DFT results

| Crystal | System | Functional | Remark | Result |
|---|---|---|---|---|
| a shorted capacitor of polar (Pca21) Hf0.5Zr0.5O2 (001) between Ru(0001) electrodes | 8 cation planes thick, ordered alloy, hcp Ru strained to fit the film, abrupt single-domain model, polarization counted from cubic fluorite, at the interface that the polarization points away from | r2SCAN+rVV10 | not checked against measurements; the electrode is strained by up to 5.9% | interplanar distance from the film's interfacial cation layer to the nearest electrode plane 3.04 Å; Δz_buckling (first electrode layer) 0.15 Å; total Bader charge in the interface-side half of the electrode slab 1.95 e/nm²; average net Bader charge of the outermost O in the film -1.20 e; height of the film's outermost O atom relative to its last cation plane 1.32 Å |
| short-circuited W(110)/wurtzite GaN(0001)/W(110) capacitor | 8 cation planes thick, bcc W strained to fit the film, single domain, at the interface that the polarization points away from | r2SCAN+rVV10 | not checked against measurements; an interface reacted | interplanar distance from the film's interfacial cation layer to the nearest electrode plane 2.42 Å; Δz_buckling (first electrode layer) 0.35 Å; total Bader charge in the interface-side half of the electrode slab 7.37 e/nm²; average net Bader charge of the outermost N in the film -1.51 e; height of the film's outermost N atom relative to its last cation plane 2.56 Å |
| polar Pca2_1 Hf0.5Zr0.5O2(001) slab between the (110) faces of two molybdenum electrodes shorted together | 8 cation planes thick, ordered alloy, bcc Mo strained to fit the film, abrupt single-domain model, polarization counted from cubic fluorite, with 1/6 O removed for each outermost cation at its top interface, polarized away from the top interface, at the interface that the polarization points toward | r2SCAN+rVV10 | not checked against measurements; the film reconstructed here | interplanar distance from the film's interfacial cation layer to the nearest electrode plane 2.58 Å; Δz_buckling (first electrode layer) 0.31 Å; total Bader charge in the interface-side half of the electrode slab 0.40 e/nm²; average net Bader charge of the outermost O in the film -1.26 e; height of the film's outermost O atom relative to its last cation plane 1.07 Å |
| a shorted capacitor of tetragonal (P4mm) PbTiO3 (001) between Pt(001) electrodes | 25 cation planes thick, ending in TiO2, fcc Pt strained to fit the film, abrupt single-domain model, at the interface that the polarization points away from | r2SCAN+rVV10 | not checked against measurements | interplanar distance from the film's interfacial cation layer to the nearest electrode plane 2.35 Å; Δz_buckling (first electrode layer) 0.00 Å; total Bader charge in the interface-side half of the electrode slab 1.62 e/nm²; average net Bader charge of the outermost O in the film -1.09 e; height of the film's outermost O atom relative to its last cation plane 0.28 Å |
| polar Pca2_1 Hf0.5Zr0.5O2(001) slab between the (110) faces of two tungsten electrodes shorted together | 8 cation planes thick, ordered alloy, bcc W strained to fit the film, abrupt single-domain model, polarization counted from cubic fluorite, with 1 O removed for each outermost cation at its top interface, polarized away from the top interface, at the interface that the polarization points toward | r2SCAN+rVV10 | not checked against measurements | interplanar distance from the film's interfacial cation layer to the nearest electrode plane 2.55 Å; Δz_buckling (first electrode layer) 0.34 Å; total Bader charge in the interface-side half of the electrode slab -0.13 e/nm²; average net Bader charge of the outermost O in the film -1.26 e; height of the film's outermost O atom relative to its last cation plane 0.89 Å |
| orthorhombic (Pca2_1) Hf0.5Zr0.5O2(001) ferroelectric capacitor with Nb-terminated NbN(111) electrodes at zero bias | 8 cation planes thick, ordered alloy, rock-salt NbN strained to fit the film, abrupt single-domain model, polarization counted from cubic fluorite, at the interface that the polarization points toward | r2SCAN+rVV10 | not checked against measurements; an electrode reconstructed; the film reconstructed here | interplanar distance from the film's interfacial cation layer to the nearest electrode plane 2.65 Å; Δz_buckling (first electrode layer) 0.37 Å; total Bader charge in the interface-side half of the electrode slab 2.72 e/nm²; average net Bader charge of the outermost O in the film -1.34 e; height of the film's outermost O atom relative to its last cation plane 1.40 Å |
| short-circuited W(110)/wurtzite AlN(0001)/W(110) capacitor | 10 cation planes thick, bcc W strained to fit the film, abrupt single-domain model, at the interface that the polarization points away from | r2SCAN+rVV10 | not checked against measurements | interplanar distance from the film's interfacial cation layer to the nearest electrode plane 2.62 Å; Δz_buckling (first electrode layer) 0.05 Å; total Bader charge in the interface-side half of the electrode slab 4.09 e/nm²; average net Bader charge of the outermost N in the film -2.16 e; height of the film's outermost N atom relative to its last cation plane 0.73 Å |
| thin-film AlN(0001) capacitor (wurtzite phase, NbO2-terminated SrNbO3(001) electrodes, short-circuited) | 8 cation planes thick, cubic perovskite SrNbO3 strained to fit the film, abrupt single-domain model, at the interface that the polarization points away from | r2SCAN+rVV10 | not checked against measurements; the electrode is strained by up to 5.7%; an electrode reconstructed | interplanar distance from the film's interfacial cation layer to the nearest electrode plane 2.89 Å; Δz_buckling (first electrode layer) 0.81 Å; total Bader charge in the interface-side half of the electrode slab 4.06 e/nm²; average net Bader charge of the outermost N in the film -2.18 e; height of the film's outermost N atom relative to its last cation plane 0.73 Å |
| T-phase (P4mm) KNbO3 (001) layer between two grounded Pd (001) contacts | 16 cation planes thick, ending in NbO2 below and KO above, fcc Pd strained to fit the film, abrupt single-domain model, polarized toward the top interface, reached by spontaneous reversal from the opposite polarity, at the interface that the polarization points away from | r2SCAN+rVV10 | not checked against measurements | interplanar distance from the film's interfacial cation layer to the nearest electrode plane 2.29 Å; Δz_buckling (first electrode layer) 0.00 Å; total Bader charge in the interface-side half of the electrode slab -0.01 e/nm²; average net Bader charge of the outermost O in the film -1.17 e; height of the film's outermost O atom relative to its last cation plane 0.09 Å |
| orthorhombic (Pca2_1) HfO2(001) ferroelectric capacitor with Zr-terminated ZrN(111) electrodes at zero bias | 8 cation planes thick, rock-salt ZrN strained to fit the film, abrupt single-domain model, polarization counted from cubic fluorite, at the interface that the polarization points toward | r2SCAN+rVV10 | not checked against measurements; the electrode is strained by up to 6.9%; the film reconstructed here | interplanar distance from the film's interfacial cation layer to the nearest electrode plane 2.69 Å; Δz_buckling (first electrode layer) 0.29 Å; total Bader charge in the interface-side half of the electrode slab 6.55 e/nm²; average net Bader charge of the outermost O in the film -1.40 e; height of the film's outermost O atom relative to its last cation plane 1.43 Å |
| polar orthorhombic ZrO2(111) thin film (space group Pca2_1) with silicon-terminated CoSi2(111) top and bottom electrodes shorted together | 6 cation planes thick, fluorite-type CoSi2 strained to fit the film, abrupt single-domain model, polarization counted from cubic fluorite, at the interface that the polarization points away from | r2SCAN+rVV10 | not checked against measurements | interplanar distance from the film's interfacial cation layer to the nearest electrode plane 2.61 Å; Δz_buckling (first electrode layer) 0.39 Å; total Bader charge in the interface-side half of the electrode slab 2.95 e/nm²; average net Bader charge of the outermost O in the film -1.40 e; height of the film's outermost O atom relative to its last cation plane 1.19 Å |
| short-circuited Pt(111)/wurtzite Al0.67Sc0.33N(0001)/Pt(111) capacitor | 8 cation planes thick, ordered alloy with zigzag chains of the rarer cation, fcc Pt strained to fit the film, abrupt single-domain model, with 1/3 H added for each outermost cation at its top interface, polarized away from the top interface, at the interface that the polarization points toward | r2SCAN+rVV10 | not checked against measurements | interplanar distance from the film's interfacial cation layer to the nearest electrode plane 2.41 Å; Δz_buckling (first electrode layer) 0.10 Å; total Bader charge in the interface-side half of the electrode slab -5.29 e/nm²; average net Bader charge of the outermost N in the film -2.18 e; height of the film's outermost N atom relative to its last cation plane -0.44 Å |
| short-circuited TiN(001)/wurtzite Al0.67Sc0.33N(0001)/TiN(001) capacitor | film thickness 8 cation layers, ordered zigzag chains of the minor cation, B1-TiN constrained to the film's in-plane lattice, abrupt junctions, one domain, polarization away from the junction considered | r2SCAN+rVV10 | not checked against measurements; the electrode is strained by up to 5.6% | interplanar distance from the film's interfacial cation layer to the nearest electrode plane 2.73 Å; Δz_buckling (first electrode layer) 0.36 Å; total Bader charge in the interface-side half of the electrode slab 2.85 e/nm²; average net Bader charge of the outermost N in the film -2.06 e; height of the film's outermost N atom relative to its last cation plane 0.58 Å |
| orthorhombic (Pca2_1) HfO2(001) ferroelectric capacitor with Ta-terminated TaC(111) electrodes at zero bias | 8 cation planes thick, rock-salt TaC strained to fit the film, abrupt single-domain model, polarization counted from cubic fluorite, at the interface that the polarization points toward | r2SCAN+rVV10 | not checked against measurements | interplanar distance from the film's interfacial cation layer to the nearest electrode plane 2.63 Å; Δz_buckling (first electrode layer) 0.18 Å; total Bader charge in the interface-side half of the electrode slab 1.10 e/nm²; average net Bader charge of the outermost O in the film -1.32 e; height of the film's outermost O atom relative to its last cation plane 0.90 Å |
| a shorted capacitor of tetragonal (P4mm) BaTiO3 (001) between Cr(001) electrodes | 16 cation planes thick, ending in TiO2 below and BaO above, bcc Cr strained to fit the film, single domain, polarized away from the top interface, at the interface that the polarization points toward | r2SCAN+rVV10 | not checked against measurements; an interface reacted | interplanar distance from the film's interfacial cation layer to the nearest electrode plane 1.80 Å; Δz_buckling (first electrode layer) 0.00 Å; total Bader charge in the interface-side half of the electrode slab 2.90 e/nm²; average net Bader charge of the outermost O in the film -1.27 e; height of the film's outermost O atom relative to its last cation plane -0.08 Å |
| orthorhombic (Pca2_1) Hf0.5Zr0.5O2(001) ferroelectric capacitor with Ti-terminated TiN(111) electrodes at zero bias | 8 cation planes thick, ordered alloy, rock-salt TiN strained to fit the film, abrupt single-domain model, polarization counted from cubic fluorite, with 1/2 O removed for each outermost cation at its top interface, polarized away from the top interface, at the interface that the polarization points toward | r2SCAN+rVV10 | not checked against measurements; the film became distorted at an interface; the film reconstructed here | interplanar distance from the film's interfacial cation layer to the nearest electrode plane 2.64 Å; Δz_buckling (first electrode layer) 0.21 Å; total Bader charge in the interface-side half of the electrode slab 5.88 e/nm²; average net Bader charge of the outermost O in the film -1.42 e; height of the film's outermost O atom relative to its last cation plane 1.55 Å |
| polar Pca2_1 Hf0.5Zr0.5O2(001) slab between the (110) faces of two rhodium electrodes shorted together | 8 cation planes thick, ordered alloy, fcc Rh strained to fit the film, abrupt single-domain model, polarization counted from cubic fluorite, at the interface that the polarization points toward | r2SCAN+rVV10 | not checked against measurements | interplanar distance from the film's interfacial cation layer to the nearest electrode plane 2.26 Å; Δz_buckling (first electrode layer) 0.19 Å; total Bader charge in the interface-side half of the electrode slab -1.68 e/nm²; average net Bader charge of the outermost O in the film -1.22 e; height of the film's outermost O atom relative to its last cation plane 0.42 Å |
| BaTiO3(001) thin-film capacitor (polar tetragonal P4mm phase) with TiN(001) electrodes at zero bias (short circuit) | 17 cation planes thick, ending in BaO, rock-salt TiN strained to fit the film, abrupt single-domain model, at the interface that the polarization points away from | r2SCAN+rVV10 | not checked against measurements; the electrode is strained by up to 6.1% | interplanar distance from the film's interfacial cation layer to the nearest electrode plane 2.91 Å; Δz_buckling (first electrode layer) 0.85 Å; total Bader charge in the interface-side half of the electrode slab 2.24 e/nm²; average net Bader charge of the outermost O in the film -1.29 e; height of the film's outermost O atom relative to its last cation plane 0.61 Å |
| PbTiO3(001) thin-film capacitor (polar tetragonal P4mm phase) with VN(001) electrodes at zero bias (short circuit) | 17 cation planes thick, ending in PbO, rock-salt VN strained to fit the film, abrupt single-domain model, at the interface that the polarization points toward | r2SCAN+rVV10 | not checked against measurements; the electrode is strained by up to 5.3% | interplanar distance from the film's interfacial cation layer to the nearest electrode plane 2.72 Å; Δz_buckling (first electrode layer) 0.36 Å; total Bader charge in the interface-side half of the electrode slab 1.25 e/nm²; average net Bader charge of the outermost O in the film -1.18 e; height of the film's outermost O atom relative to its last cation plane -0.34 Å |
| orthorhombic (Pca2_1) HfO2(001) ferroelectric capacitor with Ta-terminated TaN(111) electrodes at zero bias | 8 cation planes thick, rock-salt TaN strained to fit the film, abrupt single-domain model, polarization counted from cubic fluorite, at the interface that the polarization points toward | r2SCAN+rVV10 | not checked against measurements; an electrode reconstructed | interplanar distance from the film's interfacial cation layer to the nearest electrode plane 2.55 Å; Δz_buckling (first electrode layer) 0.34 Å; total Bader charge in the interface-side half of the electrode slab 1.31 e/nm²; average net Bader charge of the outermost O in the film -1.33 e; height of the film's outermost O atom relative to its last cation plane 1.22 Å |
| PbTiO3(001) thin-film capacitor (polar tetragonal P4mm phase) with TiN(001) electrodes at zero bias (short circuit) | 16 cation planes thick, ending in TiO2 below and PbO above, rock-salt TiN strained to fit the film, abrupt single-domain model, polarized away from the top interface, at the interface that the polarization points away from | r2SCAN+rVV10 | not checked against measurements; the electrode is strained by up to 8.1% | interplanar distance from the film's interfacial cation layer to the nearest electrode plane 2.94 Å; Δz_buckling (first electrode layer) 0.90 Å; total Bader charge in the interface-side half of the electrode slab 3.21 e/nm²; average net Bader charge of the outermost O in the film -1.21 e; height of the film's outermost O atom relative to its last cation plane 0.61 Å |
| a shorted capacitor of tetragonal (P4mm) PbTiO3 (001) between RuO2-ended SrRuO3(001) electrodes | 21 cation planes thick, ending in PbO, cubic perovskite SrRuO3 strained to fit the film, abrupt single-domain model, at the interface that the polarization points away from | r2SCAN+rVV10 | not checked against measurements | interplanar distance from the film's interfacial cation layer to the nearest electrode plane 2.35 Å; Δz_buckling (first electrode layer) 0.12 Å; total Bader charge in the interface-side half of the electrode slab 0.25 e/nm²; average net Bader charge of the outermost O in the film -1.08 e; height of the film's outermost O atom relative to its last cation plane 0.35 Å |
| (001)-oriented ferroelectric PbTiO3 film (P4mm) sandwiched between short-circuited iridium-terminated IrAl(001) electrodes | 16 cation planes thick, ending in TiO2 below and PbO above, CsCl-type IrAl strained to fit the film, abrupt single-domain model, polarized toward the top interface, at the interface that the polarization points away from | r2SCAN+rVV10 | not checked against measurements; the electrode is strained by up to 8.3% | interplanar distance from the film's interfacial cation layer to the nearest electrode plane 2.37 Å; Δz_buckling (first electrode layer) 0.00 Å; total Bader charge in the interface-side half of the electrode slab 2.16 e/nm²; average net Bader charge of the outermost O in the film -1.12 e; height of the film's outermost O atom relative to its last cation plane 0.32 Å |
| a shorted capacitor of wurtzite GaN (0001) between Co(0001) electrodes | 8 cation planes thick, hcp Co strained to fit the film, abrupt single-domain model, at the interface that the polarization points away from | r2SCAN+rVV10 | not checked against measurements; an electrode reconstructed | interplanar distance from the film's interfacial cation layer to the nearest electrode plane 2.56 Å; Δz_buckling (first electrode layer) 0.12 Å; total Bader charge in the interface-side half of the electrode slab 3.87 e/nm²; mean magnetic moment in the electrode's first plane 1.87 μB; average net Bader charge of the outermost N in the film -1.54 e; height of the film's outermost N atom relative to its last cation plane 0.71 Å |
| short-circuited metal-ferroelectric-metal capacitor of P4mm PbZr0.5Ti0.5O3(001) with IrO2-terminated SrIrO3(001) as the metal | 17 cation planes thick, ending in PbO, ordered alloy, cubic perovskite SrIrO3 strained to fit the film, abrupt single-domain model, at the interface that the polarization points away from | r2SCAN+rVV10 | not checked against measurements | interplanar distance from the film's interfacial cation layer to the nearest electrode plane 2.42 Å; Δz_buckling (first electrode layer) 0.21 Å; total Bader charge in the interface-side half of the electrode slab -0.09 e/nm²; average net Bader charge of the outermost O in the film -1.06 e; height of the film's outermost O atom relative to its last cation plane 0.40 Å |
| shorted thin-film capacitor of wurtzite-structured AlN(0001) with O-terminated IrO2(100) as top and bottom electrodes | 8 cation planes thick, rutile IrO2 strained to fit the film, single domain, at the interface that the polarization points away from | r2SCAN+rVV10 | not checked against measurements; an electrode reconstructed; an interface reacted | interplanar distance from the film's interfacial cation layer to the nearest electrode plane 1.09 Å; Δz_buckling (first electrode layer) 2.14 Å; total Bader charge in the interface-side half of the electrode slab -5.38 e/nm²; average net Bader charge of the outermost N in the film -1.44 e; height of the film's outermost N atom relative to its last cation plane 2.18 Å |
| short-circuited metal-ferroelectric-metal capacitor of P4mm BaTiO3(001) with SrO-terminated SrRuO3(001) as the metal | 25 cation planes thick, ending in TiO2, cubic perovskite SrRuO3 strained to fit the film, abrupt single-domain model, at the interface that the polarization points toward | r2SCAN+rVV10 | not checked against measurements | interplanar distance from the film's interfacial cation layer to the nearest electrode plane 1.88 Å; Δz_buckling (first electrode layer) 0.10 Å; total Bader charge in the interface-side half of the electrode slab 0.83 e/nm²; average net Bader charge of the outermost O in the film -1.31 e; height of the film's outermost O atom relative to its last cation plane -0.07 Å |
| shorted thin-film capacitor of wurtzite-structured AlN(0001) with Nb-terminated NbN(111) as top and bottom electrodes | 8 cation planes thick, rock-salt NbN strained to fit the film, abrupt single-domain model, at the interface that the polarization points toward | r2SCAN+rVV10 | not checked against measurements; an electrode reconstructed | interplanar distance from the film's interfacial cation layer to the nearest electrode plane 2.28 Å; Δz_buckling (first electrode layer) 0.00 Å; total Bader charge in the interface-side half of the electrode slab 1.42 e/nm²; average net Bader charge of the outermost N in the film -2.40 e; height of the film's outermost N atom relative to its last cation plane -0.61 Å |
| a shorted capacitor of tetragonal (P4mm) PbTiO3 (001) between Rh-ended RhAl(001) electrodes | 16 cation planes thick, ending in TiO2 below and PbO above, CsCl-type RhAl strained to fit the film, abrupt single-domain model, polarized toward the top interface, at the interface that the polarization points away from | r2SCAN+rVV10 | not checked against measurements; the electrode is strained by up to 7.8% | interplanar distance from the film's interfacial cation layer to the nearest electrode plane 2.37 Å; Δz_buckling (first electrode layer) 0.00 Å; total Bader charge in the interface-side half of the electrode slab 2.58 e/nm²; average net Bader charge of the outermost O in the film -1.14 e; height of the film's outermost O atom relative to its last cation plane 0.33 Å |
| a shorted capacitor of polar (Pca21) ZrO2 (001) between Nb(110) electrodes | 8 cation planes thick, bcc Nb strained to fit the film, abrupt single-domain model, polarization counted from cubic fluorite, at the interface that the polarization points toward | r2SCAN+rVV10 | not checked against measurements; the film reconstructed here | interplanar distance from the film's interfacial cation layer to the nearest electrode plane 2.59 Å; Δz_buckling (first electrode layer) 0.58 Å; total Bader charge in the interface-side half of the electrode slab 2.82 e/nm²; average net Bader charge of the outermost O in the film -1.36 e; height of the film's outermost O atom relative to its last cation plane 1.38 Å |
| a shorted capacitor of polar (Pca21) ZrO2 (111) between Pt(111) electrodes | 6 cation planes thick, fcc Pt strained to fit the film, abrupt single-domain model, polarization counted from cubic fluorite, at the interface that the polarization points away from | r2SCAN+rVV10 | not checked against measurements | interplanar distance from the film's interfacial cation layer to the nearest electrode plane 3.01 Å; Δz_buckling (first electrode layer) 0.15 Å; total Bader charge in the interface-side half of the electrode slab 0.33 e/nm²; average net Bader charge of the outermost O in the film -1.21 e; height of the film's outermost O atom relative to its last cation plane 1.09 Å |
| shorted thin-film capacitor of wurtzite-structured Al0.75Y0.25N(0001) with N-terminated NbN(111) as top and bottom electrodes | film thickness 8 cation layers, ordered zigzag chains of the minor cation, B1-NbN constrained to the film's in-plane lattice, abrupt junctions, one domain, polarization away from the junction considered | r2SCAN+rVV10 | not checked against measurements; the electrode is strained by up to 7.4%; an electrode reconstructed; the film reconstructed here | interplanar distance from the film's interfacial cation layer to the nearest electrode plane 2.95 Å; Δz_buckling (first electrode layer) 0.29 Å; total Bader charge in the interface-side half of the electrode slab 1.76 e/nm²; average net Bader charge of the outermost N in the film -2.07 e; height of the film's outermost N atom relative to its last cation plane 0.50 Å |